DFT results

r²SCAN+rVV10 predicts that V2SiTe4 (P21/c) has a mean Bader basin volume (V) of 10.9 Å³, a mean Bader basin volume (Si) of 15.5 Å³ and a mean Bader basin volume (Te) of 33.2 Å³.

DFT (r2SCAN) gives YScAl (P-62m) a mean Bader basin volume (Y) of 19.6 Å³, a mean Bader basin volume (Sc) of 16.0 Å³ and a mean Bader basin volume (Al) of 39.3 Å³.

DFT (r2SCAN) gives RuPd8 (I4/mmm) a mean Bader basin volume (Ru) of 14.4 Å³ and a mean Bader basin volume (Pd) of 15.0 Å³.

r²SCAN+rVV10 predicts that FrMgSb (P4/nmm) has a mean Bader basin volume (Fr) of 44.8 Å³, a mean Bader basin volume (Mg) of 8.0 Å³ and a mean Bader basin volume (Sb) of 57.5 Å³.

r²SCAN+rVV10 predicts that C5H5NS (P21/c) has a mean Bader basin volume (C) of 10.4 Å³, a mean Bader basin volume (H) of 5.2 Å³, a mean Bader basin volume (N) of 13.3 Å³ and a mean Bader basin volume (S) of 31.2 Å³.

DFT (r2SCAN) predicts that Y3FeGa3Ge2 (P-62m) has a mean Bader basin volume (Y) of 15.8 Å³, a mean Bader basin volume (Fe) of 16.9 Å³, a mean Bader basin volume (Ga) of 19.2 Å³ and a mean Bader basin volume (Ge) of 26.5 Å³.

DFT (r2SCAN) gives LaNb6Sn5 (R-3m) a mean Bader basin volume (La) of 21.9 Å³, a mean Bader basin volume (Nb) of 18.0 Å³ and a mean Bader basin volume (Sn) of 25.5 Å³.

r²SCAN+rVV10 predicts that LaGdH2I4 (P-6m2) has a mean Bader basin volume (La) of 20.6 Å³, a mean Bader basin volume (Gd) of 17.2 Å³, a mean Bader basin volume (H) of 8.7 Å³ and a mean Bader basin volume (I) of 43.1 Å³.

DFT (r2SCAN) gives CeHg3 (P63/mmc) a mean Bader basin volume (Ce) of 21.9 Å³ and a mean Bader basin volume (Hg) of 26.5 Å³.

DFT (r2SCAN) predicts that Nd3Ni13B2 (P6/mmm) has a mean Bader basin volume (Nd) of 17.4 Å³, a mean Bader basin volume (Ni) of 12.8 Å³ and a mean Bader basin volume (B) of 7.8 Å³.

DFT (r2SCAN) predicts that Y2NiSb (Amm2) has a mean Bader basin volume (Y) of 17.2 Å³, a mean Bader basin volume (Ni) of 26.7 Å³ and a mean Bader basin volume (Sb) of 34.5 Å³.

r²SCAN+U+rVV10 gives ordered VI0.5Br1.5 (C2/m) a mean Bader basin volume (V) of 12.4 Å³, a mean Bader basin volume (I) of 39.8 Å³ and a mean Bader basin volume (Br) of 34.0 Å³.

DFT (r2SCAN) predicts that Na8CeSi6O18 (R-3m) has a mean Bader basin volume (Na) of 8.6 Å³, a mean Bader basin volume (Ce) of 15.5 Å³, a mean Bader basin volume (Si) of 2.8 Å³ and a mean Bader basin volume (O) of 17.7 Å³.

DFT (r2SCAN) predicts that antiperovskite Mn3ZnN has a mean Bader basin volume (Mn) of 11.7 Å³, a mean Bader basin volume (Zn) of 16.4 Å³ and a mean Bader basin volume (N) of 9.6 Å³.

r²SCAN+U gives PuNbO6 (R-3) a mean Bader basin volume (Pu) of 13.1 Å³, a mean Bader basin volume (Nb) of 9.0 Å³ and a mean Bader basin volume (O) of 15.2 Å³.

r²SCAN+rVV10 predicts that TlMn3S6 (P-3m1) has a mean Bader basin volume (Tl) of 26.8 Å³, a mean Bader basin volume (Mn) of 9.1 Å³ and a mean Bader basin volume (S) of 22.7 Å³.

DFT (r2SCAN) gives Sr2PtAgN (P4/mmm) a mean Bader basin volume (Sr) of 19.1 Å³, a mean Bader basin volume (Pt) of 27.9 Å³, a mean Bader basin volume (Ag) of 34.0 Å³ and a mean Bader basin volume (N) of 12.8 Å³.

DFT (r2SCAN) predicts that La3Ir4P4 (Immm) has a mean Bader basin volume (La) of 19.4 Å³, a mean Bader basin volume (Ir) of 20.2 Å³ and a mean Bader basin volume (P) of 16.7 Å³.

r²SCAN+rVV10 gives Sr7PoBr12 (R-3) a mean Bader basin volume (Sr) of 20.0 Å³, a mean Bader basin volume (Po) of 52.1 Å³ and a mean Bader basin volume (Br) of 45.9 Å³.

DFT (r2SCAN) gives Sc3PtIn2 (Cmmm) a mean Bader basin volume (Sc) of 12.1 Å³, a mean Bader basin volume (Pt) of 30.6 Å³ and a mean Bader basin volume (In) of 29.1 Å³.

DFT (r2SCAN) predicts that Ba8NiIn2 (C2/m) has a mean Bader basin volume (Ba) of 48.7 Å³, a mean Bader basin volume (Ni) of 40.2 Å³ and a mean Bader basin volume (In) of 65.2 Å³.

r²SCAN+rVV10 predicts that C6H16Cl4N4Pt (P21/c) has a mean Bader basin volume (N) of 15.5 Å³, a mean Bader basin volume (H) of 5.2 Å³, a mean Bader basin volume (Pt) of 13.7 Å³, a mean Bader basin volume (C) of 8.0 Å³ and a mean Bader basin volume (Cl) of 29.9 Å³.

DFT (r2SCAN) gives CaAu4Sb (F-43m) a mean Bader basin volume (Ca) of 13.5 Å³, a mean Bader basin volume (Au) of 21.2 Å³ and a mean Bader basin volume (Sb) of 27.1 Å³.

r²SCAN+rVV10 predicts that Tl5ICl8 (I-4) has a mean Bader basin volume (Tl) of 31.1 Å³, a mean Bader basin volume (I) of 27.0 Å³ and a mean Bader basin volume (Cl) of 29.3 Å³.